tetragonal FeHf4 (I4/m, #87), at 6 GPa; HSE06; volume: 19.2 Å³ per atom
Pb5SnS4Se2 (P-3m1), +1.2% biaxial strain in the (11-20) plane; HSE06; theoretical band gap: 0.59 eV